DFT results

LiBaSb (space group P6<sub>3</sub>/mmc) by r²SCAN+rVV10 → density ρ 4.66 g cm⁻³, energy above the convex hull of competing phases -69 meV per atom, cohesion energy 3.36 eV/atom